Simulation summary

[DFT-r2SCAN] Sc2CO (R-3m) (remark: only rough, in a semimetal): middle principal plasma frequency normalised by the highest = 1
[DFT-r2SCAN] Th2Y3 (R-3m): middle principal plasma frequency normalised by the highest = 1, integrated solar absorptance A_sol of an optically flat surface = 30 %, luminous transmittance in daylight (10 nm film) = 15 %, Q_LSP (−ε′/ε″) at 633 nm = 0.41, reflectivity at 633 nm = 69 %, reflectivity difference ΔR between polarisations at λ = 633 nm = 3 points
[r2SCAN+rVV10] Bi3In2Rb3 (Cmcm) (remark: only rough, in a semimetal): middle principal plasma frequency normalised by the highest = 0.91
[DFT-r2SCAN] Co2Si3 (P-3m1): middle principal plasma frequency normalised by the highest = 1, integrated solar absorptance A_sol of an optically flat surface = 54 %, luminous transmittance in daylight (10 nm film) = 27 %, Q_LSP (−ε′/ε″) at 633 nm = 0.00, reflectivity at 633 nm = 44 %, reflectivity difference ΔR between polarisations at λ = 633 nm = 3 points
[r2SCAN+rVV10] BiIn2As (P-4m2) (remark: only rough, in a semimetal): middle principal plasma frequency normalised by the highest = 1
[DFT-r2SCAN] Hf2AlC MAX phase (P63/mmc): middle principal plasma frequency normalised by the highest = 1, integrated solar absorptance A_sol of an optically flat surface = 49 %, luminous transmittance in daylight (10 nm film) = 34 %, Q_LSP (−ε′/ε″) at 633 nm = 0.00, reflectivity at 633 nm = 47 %, reflectivity difference ΔR between polarisations at λ = 633 nm = 9 points
[DFT-r2SCAN] Hf4N3 (R3m): middle principal plasma frequency normalised by the highest = 1, integrated solar absorptance A_sol of an optically flat surface = 44 %, luminous transmittance in daylight (10 nm film) = 31 %, Q_LSP (−ε′/ε″) at 633 nm = 0.17, reflectivity at 633 nm = 55 %, reflectivity difference ΔR between polarisations at λ = 633 nm = 13 points
[DFT-r2SCAN] SnCu2La2 (P4/mbm): middle principal plasma frequency normalised by the highest = 1, integrated solar absorptance A_sol of an optically flat surface = 41 %, luminous transmittance in daylight (10 nm film) = 27 %, Q_LSP (−ε′/ε″) at 800 nm = 0.11, reflectivity at 800 nm = 60 %, reflectivity difference ΔR between polarisations at λ = 800 nm = 3 points
[DFT-r2SCAN] Al6Sr5 (P-6m2): middle principal plasma frequency normalised by the highest = 0.96, integrated solar absorptance A_sol of an optically flat surface = 44 %, luminous transmittance in daylight (200 nm film) = 0.00 %, Q_LSP (−ε′/ε″) at 555 nm = 0.16, reflectivity at 555 nm = 52 %, reflectivity difference ΔR between polarisations at λ = 555 nm = 4 points
[DFT-r2SCAN] Ta3Se (P4/nmm): middle principal plasma frequency normalised by the highest = 1, integrated solar absorptance A_sol of an optically flat surface = 44 %, luminous transmittance in daylight (10 nm film) = 31 %, Q_LSP (−ε′/ε″) at 633 nm = 0.13, reflectivity at 633 nm = 53 %, reflectivity difference ΔR between polarisations at λ = 633 nm = 10 points
[r2SCAN+rVV10] La10C4I15 (P-1): middle principal plasma frequency normalised by the highest = 0.26, integrated solar absorptance A_sol of an optically flat surface = 77 %, luminous transmittance in daylight (10 nm film) = 59 %, Q_LSP (−ε′/ε″) at 633 nm = 0.00, reflectivity at 633 nm = 24 %, reflectivity difference ΔR between polarisations at λ = 633 nm = 15 points
[DFT-r2SCAN] Sc2SnSb (Cmcm): middle principal plasma frequency normalised by the highest = 0.65, integrated solar absorptance A_sol of an optically flat surface = 53 %, luminous transmittance in daylight (200 nm film) = 0.00 %, Q_LSP (−ε′/ε″) at 555 nm = 0.00, reflectivity at 555 nm = 44 %, reflectivity difference ΔR between polarisations at λ = 555 nm = 2 points
[r2SCAN+rVV10] Ti4MoC4N (R-3m): middle principal plasma frequency normalised by the highest = 1, integrated solar absorptance A_sol of an optically flat surface = 47 %, luminous transmittance in daylight (10 nm film) = 38 %, Q_LSP (−ε′/ε″) at 1064 nm = 0.82, reflectivity at 1064 nm = 72 %, reflectivity difference ΔR between polarisations at λ = 1064 nm = 14 points
[DFT-r2SCAN] Sc2Te (Pnma): middle principal plasma frequency normalised by the highest = 0.53, integrated solar absorptance A_sol of an optically flat surface = 54 %, luminous transmittance in daylight (10 nm film) = 40 %, Q_LSP (−ε′/ε″) at 633 nm = 0.00, reflectivity at 633 nm = 44 %, reflectivity difference ΔR between polarisations at λ = 633 nm = 6 points
[DFT-r2SCAN] AlTi5Sb2 (I4/mcm): middle principal plasma frequency normalised by the highest = 0.52, integrated solar absorptance A_sol of an optically flat surface = 47 %, luminous transmittance in daylight (10 nm film) = 32 %, Q_LSP (−ε′/ε″) at 633 nm = 0.00, reflectivity at 633 nm = 49 %, reflectivity difference ΔR between polarisations at λ = 633 nm = 1 points
[DFT-r2SCAN] IrZr (Cmcm): middle principal plasma frequency normalised by the highest = 0.66, integrated solar absorptance A_sol of an optically flat surface = 44 %, luminous transmittance in daylight (10 nm film) = 21 %, Q_LSP (−ε′/ε″) at 633 nm = 0.00, reflectivity at 633 nm = 53 %, reflectivity difference ΔR between polarisations at λ = 633 nm = 5 points
[r2SCAN+rVV10] Bi2ZnTi4 (I4/mcm): middle principal plasma frequency normalised by the highest = 0.59, integrated solar absorptance A_sol of an optically flat surface = 48 %, luminous transmittance in daylight (200 nm film) = 0.00 %, Q_LSP (−ε′/ε″) at 555 nm = 0.00, reflectivity at 555 nm = 47 %, reflectivity difference ΔR between polarisations at λ = 555 nm = 3 points
[DFT-r2SCAN] Mo2Sm2C3 (C2/m): middle principal plasma frequency normalised by the highest = 0.98, integrated solar absorptance A_sol of an optically flat surface = 53 %, luminous transmittance in daylight (200 nm film) = 0.00 %, Q_LSP (−ε′/ε″) at 555 nm = 0.00, reflectivity at 555 nm = 42 %, reflectivity difference ΔR between polarisations at λ = 555 nm = 7 points
[DFT-r2SCAN] SnMgCa (Pnma) (remark: only rough, in a semimetal): middle principal plasma frequency normalised by the highest = 0.95
[DFT-r2SCAN] Co3Fe2Mn (P4/mmm): middle principal plasma frequency normalised by the highest = 0.94, integrated solar absorptance A_sol of an optically flat surface = 42 %, luminous transmittance in daylight (10 nm film) = 20 %, Q_LSP (−ε′/ε″) at 633 nm = 0.00, reflectivity at 633 nm = 55 %, reflectivity difference ΔR between polarisations at λ = 633 nm = 0 points
[r2SCAN+rVV10] Bi4AuRh (P21/c): middle principal plasma frequency normalised by the highest = 0.96, integrated solar absorptance A_sol of an optically flat surface = 33 %, luminous transmittance in daylight (10 nm film) = 15 %, Q_LSP (−ε′/ε″) at 633 nm = 0.30, reflectivity at 633 nm = 67 %, reflectivity difference ΔR between polarisations at λ = 633 nm = 2 points
[DFT-r2SCAN] ZrHf4C4 (I4/m): middle principal plasma frequency normalised by the highest = 1, integrated solar absorptance A_sol of an optically flat surface = 52 %, luminous transmittance in daylight (200 nm film) = 0.00 %, Q_LSP (−ε′/ε″) at 555 nm = 0.00, reflectivity at 555 nm = 47 %, reflectivity difference ΔR between polarisations at λ = 555 nm = 9 points
[DFT-r2SCAN] MnW2VB4 (Pmm2): middle principal plasma frequency normalised by the highest = 0.92, integrated solar absorptance A_sol of an optically flat surface = 41 %, luminous transmittance in daylight (200 nm film) = 0.00 %, Q_LSP (−ε′/ε″) at 555 nm = 0.00, reflectivity at 555 nm = 54 %, reflectivity difference ΔR between polarisations at λ = 555 nm = 4 points
[r2SCAN+rVV10] Bi3RhRb (I4mm): middle principal plasma frequency normalised by the highest = 1, integrated solar absorptance A_sol of an optically flat surface = 46 %, luminous transmittance in daylight (10 nm film) = 26 %, Q_LSP (−ε′/ε″) at 633 nm = 0.00, reflectivity at 633 nm = 53 %, reflectivity difference ΔR between polarisations at λ = 633 nm = 6 points
[DFT-r2SCAN] CuPd6Te (C2/m): middle principal plasma frequency normalised by the highest = 0.79, integrated solar absorptance A_sol of an optically flat surface = 34 %, luminous transmittance in daylight (10 nm film) = 24 %, Q_LSP (−ε′/ε″) at 633 nm = 0.47, reflectivity at 633 nm = 65 %, reflectivity difference ΔR between polarisations at λ = 633 nm = 6 points
[r2SCAN+rVV10] Pr3InO (Pm-3m): middle principal plasma frequency normalised by the highest = 1, integrated solar absorptance A_sol of an optically flat surface = 44 %, luminous transmittance in daylight (200 nm film) = 0.00 %, Q_LSP (−ε′/ε″) at 555 nm = 0.27, reflectivity at 555 nm = 60 %, reflectivity difference ΔR between polarisations at λ = 555 nm = 0 points
[DFT-r2SCAN] La3Ag2Tl (P-3m1): middle principal plasma frequency normalised by the highest = 1, integrated solar absorptance A_sol of an optically flat surface = 41 %, luminous transmittance in daylight (200 nm film) = 0.00 %, Q_LSP (−ε′/ε″) at 555 nm = 0.29, reflectivity at 555 nm = 57 %, reflectivity difference ΔR between polarisations at λ = 555 nm = 1 points
[DFT-r2SCAN] Zr5Si2Bi (I4/mcm): middle principal plasma frequency normalised by the highest = 0.88, integrated solar absorptance A_sol of an optically flat surface = 49 %, luminous transmittance in daylight (200 nm film) = 0.00 %, Q_LSP (−ε′/ε″) at 555 nm = 0.00, reflectivity at 555 nm = 46 %, reflectivity difference ΔR between polarisations at λ = 555 nm = 2 points
[DFT-r2SCAN] Fe5Al4Si (P4/mmm): middle principal plasma frequency normalised by the highest = 1, integrated solar absorptance A_sol of an optically flat surface = 46 %, luminous transmittance in daylight (10 nm film) = 27 %, Q_LSP (−ε′/ε″) at 633 nm = 0.00, reflectivity at 633 nm = 50 %, reflectivity difference ΔR between polarisations at λ = 633 nm = 3 points
[DFT-r2SCAN] Pt2ThGe2 (P4/nmm): middle principal plasma frequency normalised by the highest = 1, integrated solar absorptance A_sol of an optically flat surface = 47 %, luminous transmittance in daylight (10 nm film) = 29 %, Q_LSP (−ε′/ε″) at 633 nm = 0.00, reflectivity at 633 nm = 49 %, reflectivity difference ΔR between polarisations at λ = 633 nm = 1 points
[DFT-r2SCAN] Ti3GaN2 (P63/mmc): middle principal plasma frequency normalised by the highest = 1, integrated solar absorptance A_sol of an optically flat surface = 39 %, luminous transmittance in daylight (10 nm film) = 23 %, Q_LSP (−ε′/ε″) at 633 nm = 0.33, reflectivity at 633 nm = 63 %, reflectivity difference ΔR between polarisations at λ = 633 nm = 0 points
[DFT-r2SCAN] Al6Ga2Co (P-62m): middle principal plasma frequency normalised by the highest = 0.52, integrated solar absorptance A_sol of an optically flat surface = 31 %, luminous transmittance in daylight (10 nm film) = 9 %, Q_LSP (−ε′/ε″) at 633 nm = 0.136, reflectivity at 633 nm = 70 %, reflectivity difference ΔR between polarisations at λ = 633 nm = 8 points